DFT results

V_O near the interface of amorphous HfO2 deposited on monolayer WS2, within a-HfO2, 1.1 Å beyond interface 1, first shell of 2 Hf by HISS (remark: one site in one model; shallow levels aren't counted; the defect moves or rebonds away from this site; a lower structure may be missing) -> thermodynamically stable charge state over the entire 1L-WS2 band gap 2 e